Within PBEsol+D3, the (100) facet of tetragonal Hg4MgSTe4 [#119] (9.1 Å film) (remark: doubtful: it includes the strain energy of another functional's geometry) is found to have a surface energy of 0.38 J/m2. The (101) surface of BaLa2O2 [I4/mmm] (8.1 Å film) was studied in DFT-r2SCAN, where its surface energy equals 0.55 J/m2. Within DFT-PBEsol, the (100) facet of monoclinic Al11Cu [#12] (14.5 Å film) is found to have a surface energy of 0.90 J/m2. Within DFT-r2SCAN, the (010) facet of monoclinic ClCuIn2Se3 [#8] (10.2 Å film) is found to have a surface energy of 0.42 J/m2. The (100) surface of Fe7Ni3 [C2/m] (6.3 Å film) was studied in EAM (force field), where its surface energy equals 1.80 J/m2. Within rev-vdW-DF2, the (10-10) facet of hexagonal ScTi2Zn6 [#191] (6.4 Å film) (remark: doubtful: it includes the strain energy of another functional's geometry) is found to have a surface energy of 1.70 J/m2. Within DFT-PBEsol, the (11-20) facet of hexagonal B4TaV [#191] (7.6 Å film) is found to have a surface energy of 3.10 J/m2. Within SevenNet-0 (machine-learned potential), the (0001) facet of rhombohedral Nb2W5 [#166] (12.9 Å film) is found to have a surface energy of 4.32 J/m2. The (10-10) facet of rhombohedral indium sulfide [#167] (5.7 Å film) was studied in DFT-HSE06, where its surface energy equals 0.25 J/m2. The (010) facet of orthorhombic B4Fe3 [#71] (4.4 Å film) was studied in PET-OMat-S (machine-learned potential), where its surface energy equals 2.77 J/m2. The (100) facet of orthorhombic AlMg2Pd5 [#55] (13.5 Å film) was studied in r2SCAN+SOC (remark: doubtful: it includes the strain energy of another functional's geometry), where its surface energy equals 1.64 J/m2. The (311) facet of cubic CaTl3 [#221] (7.2 Å film) was studied in DFT-r2SCAN, where its surface energy equals 0.54 J/m2.